Crystal, Space group, Method, Remark, Bulk/shear modulus ratio, vl [km/s], Transverse sound velocity [km/s], Average sound velocity [km/s], T_Debye [K], Minimum lattice thermal conductivity [W/m·K]
monoclinic HfTi₂Ni₃PdAs₄, Pm, r2SCAN, "metallic, and in good metals electrons carry most of the heat", 2.25, 5.29, 2.80, 3.13, 373, 0.97
rhombohedral Zr₆InC, R-3, r2SCAN, "metallic, and in good metals electrons carry most of the heat", 2.30, 5.03, 2.64, 2.95, 318, 0.75